orthorhombic S4 Te1 Zr1 (No. 31), As_S defect (site 1 of 4), substituted fraction x = 1/16 / PET-OMat-S+D3(BJ) (machine-learned potential) / substitution energy: 2.06 eV
Be2SnSiP4 (I-4), Ga substituting for Si, 1 in 5 / PBEsol / substitution energy: 0.59 eV